Crystal	Symmetry	System	Theory	Remark	Result	observed
InGaP$_2$	P3m1	at 0.5 GPa	LAK	-	calculated smallest direct gap 1.527 eV	Ga0.5In0.5P (alloy, F-43m) at ambient pressure: band gap = 1.9 eV (298 K, direct, disordered, lattice-matched to GaAs, spectroscopic ellipsometry)
cobalt distannide (CoSn$_2$)	I4/mcm	+1.2% uniaxial strain along [100]	DFT (PBEsol)	without LO-TO splitting	highest optical phonon frequency at Γ 229 cm^-1	-
PbSi$_5$C$_4$Ge$_2$	P3m1	-	PET-MAD-S 1.6 (machine-learned potential)	-	E$_{form}$ 0.41 eV atom⁻¹	-
SnGeSi$_6$	Pmm2	+4.5% shear strain between [010] and [001]	DFT (PBEsol)	-	softest optical mode frequency at q = 0 (negative if unstable) 67.98 cm^-1	-
Mg$_2$AlNbO$_6$	I4/m	-	r2SCAN meta-GGA	-	electron band mass 1.72 m₀	-
PdSi2	Fm-3m	-	HSE06 hybrid DFT	-	E$_{form}$ -0.23 eV atom⁻¹	-
AgAu3SnSb	Pmm2	-	WC	doubtful: it includes the strain energy of another functional's geometry	mixing enthalpy with respect to P4mm Ag$_4$SnSb and P4mm Au$_4$SnSb -62.42 meV/atom	-
Y$_3$PdAg$_2$	C2/m	-	HSE06 hybrid DFT	-	average volume per atom 23.3 Å^3/atom	-
MgCd5S6	Cm	-3.6% biaxial strain in the (010) plane	r2SCAN meta-GGA	without LO-TO splitting	highest optical phonon frequency at Γ 357 cm^-1	-
ScAlBi$_2$O$_6$	Cm	-	HSE06 hybrid DFT	doubtful: it includes the strain energy of another functional's geometry	mixing enthalpy with respect to C2/m ScBiO$_3$ and C2/m AlBiO$_3$ 22.57 meV/atom	-
LuWO$_4$	P2/c	at 20 GPa	HSEsol	doubtful: the run may have ended in a false, metastable or unconverged electronic or spin state	calculated E$_{gap}$ 0.00 eV	-
NaSbSSe	R3m	-	PET-OMAD-S (machine-learned potential)	-	E$_{form}$ -0.63 eV atom⁻¹	-